| crystal | theory | remark | p-type barrier height [eV] |
|---|---|---|---|
| Ni3Sb on amorphous SiO2 | r²SCAN with HSE06 band edges | a learned potential made the glass; doubtful | 4.921 |